Calculated properties

trigonal intermetallic Li3AcBi2 in P-3m1, (11-20) surface, 9.5 Å thick film by DFT (LDA) => calculated min. direct gap 0.657 eV
tetragonal tin sulfide SnS in I4/m, (100) surface, 16.6 Å thick film by r2SCAN+rVV10 => calculated min. direct gap 1.564 eV [expt.: bulk SnS (orthorhombic, Pnma): smallest direct gap 1.3 eV (approximate)]